Calculations on GaAl₇P₂As₆ [Pm, monoclinic] with HLE17 yield a hole effective mass mh* harmonically averaged over directions of 0.304 m_e.
With DFT-r2SCAN, we obtain for NiSeO3 [Pnma] (-1.5% biaxial strain in the (001) plane) (remark: not the ground state; doubtful) a hole effective mass mh* harmonically averaged over directions of 1.793 m_e.
Calculations on Hf₂ZrTiO₈ [Pmm2, orthorhombic] with DFT-r2SCAN yield a hole effective mass mh* harmonically averaged over directions of 2.774 m_e.
Calculations on Pb3Sn3S4Se2 [P3m1] with DFT-HSE06 yield a hole effective mass mh* harmonically averaged over directions of 0.149 m_e.
With DFT (LDA), we obtain for Al₂SeS [P2₁/m, monoclinic] a hole effective mass mh* harmonically averaged over directions of 0.485 m_e.
With DFT-PBEsol, we obtain for La₄PdO₈ [Cmmm, orthorhombic] (remark: doubtful) a hole effective mass mh* harmonically averaged over directions of 3.675 m_e.
With rVV10, we obtain for C₄H₃RuO₄P [Cc, monoclinic] (remark: doubtful) a hole effective mass mh* harmonically averaged over directions of 5.746 m_e.
With r2SCAN+D3(BJ), we obtain for Al₄Se₄BrClI₂ [P1, triclinic] (remark: doubtful) a hole effective mass mh* harmonically averaged over directions of 0.720 m_e.